RbLuO2(10-14) on a Cu2O(110) substrate, coincidence cell 2 by r²SCAN+rVV10 → work of separation per unit area 1.32 J/m^2, shortest interfacial contact distance 1.83 angstrom, interfacial dipole energy -2.26 eV
SrMg(110) on a SnS(100) substrate by r²SCAN+rVV10 (remark: this method failed a lab check: work of separation) → work of separation per unit area 1.39 J/m^2